Computed values

| formula | case | method | remark | mean energy of the second-lowest majority-spin Ce f level in the conduction band (above the valence band edge) [eV] | bottom of the second-lowest majority-spin Ce f level in the conduction band (above the valence band edge) [eV] | top of the second-lowest majority-spin Ce f level in the conduction band (above the valence band edge) [eV] | filling of the second-lowest majority-spin Ce f level in the conduction band [%] | share on Ce of the second-lowest majority-spin Ce f level in the conduction band [%] |
|---|---|---|---|---|---|---|---|---|
| P63mc phase of ZnO incorporating 1.2×10²¹ Ce atoms per cm³ in place of 2.78% of its Zn atoms | periodic array of neutral dopants, at the undoped r2SCAN lattice, site symmetry m, no spin-orbit coupling | r²SCAN | not checked against measurements; another form is close in energy, and other methods may prefer it | 3.59 | 3.18 | 4.04 | 0.0 | 84 |